With GGA-PBEsol, we obtain for a sheet of GeSe a calculated E$_g$^dir of 0.875 eV.